First-principles data

Q: What does optB88-vdW on rescaled r²SCAN+rVV10 geometries give for cleavage along the (10-10) plane of HfS2 (P-3m1) (1T, stepped cut, 3.63 × 11.75 Å cell) (remark: not checked against measurements; may depend on the slab's thickness)?
A: The relaxed work of separation (both faces together, for the lowest structure found in r2SCAN+rVV10) is 1.514 J/m².

Task: estimate the DFT (r2SCAN) result for cleavage along the (100) plane of BeSe (F-43m) (stepped cut, 5.17 × 5.17 Å cell) (remark: not checked against measurements; may depend on the slab's thickness).
Answer: relaxed work of separation W_sep for the lowest-energy structure found with r2SCAN (both surfaces combined) 1.882 J m⁻²

Task: estimate the r²SCAN+rVV10 on rescaled PBEsol geometries result for (0001) cleavage with Au replacing Co atoms at the fracture plane in Co (P63/mmc) (Au coverage 4.78 atoms nm⁻² or 1 per 4 primitive 1×1 cells, no net cell charge, cleavage through a 1.98 Å interlayer gap) (remark: not checked against measurements).
Answer: relaxed work of separation W_sep (both surfaces combined) 4.15 J m⁻²

Task: estimate the RPBE on rescaled r²SCAN geometries result for cleavage along the (210) plane of ZrC (Fm-3m) (stepped cut, 4.71 × 10.54 Å cell) (remark: not checked against measurements).
Answer: relaxed work of separation W_sep for the lowest-energy structure found with r2SCAN (both surfaces combined) 4.00 J m⁻²